compound & system & functional & remark & result \\
\hline
an O vacancy with 2 N in place of 2 O beside it near the interface of amorphous SiO2 on amorphous InGaZnO4 & 3.3 Å into the amorphous InGaZnO4 from interface 1 & r²SCAN & one site in one model; includes a wider rearrangement of the stack; a lower structure may be missing; an unsure charge correction; not checked against measurements & passivation reaction energy (negative if exothermic) exchanging atoms with N2 molecules and O2 molecules (Fermi level at mid-gap of amorphous InGaZnO4) 6.03 eV \\
near-interface O vacancy with 2 N substituted for 2 O beside it, for amorphous Al₂O₃ on amorphous SiO₂ & 1.2 Å deep in a-Al₂O₃, measured from interface 1 & HISS & one site in one model; a nearby site is lower; a lower state of another sort isn't counted; includes a wider rearrangement of the stack; a lower structure may be missing; not checked against measurements & passivation reaction energy (negative if exothermic) exchanging atoms with N2 molecules and O2 molecules (Fermi level at mid-gap of amorphous Al2O3) 7.08 eV \\